PdAuAl (space group P-62m), 197Au Mössbauer spectrum
functional: DFT-r2SCAN
quadrupole splitting (QS) at the Au site: -0.99 mm/s
electric field gradient Vzz at Au: -8.24 ×10²¹ V/m²
asymmetry parameter η of the Au EFG tensor: 0.92

Pt2AuB (space group R3m), 197Au Mössbauer spectrum
functional: DFT-r2SCAN
quadrupole splitting (QS) at the Au site: -1.91 mm/s
electric field gradient Vzz at Au: -18.0 ×10²¹ V/m²
asymmetry parameter η of the Au EFG tensor: 0.00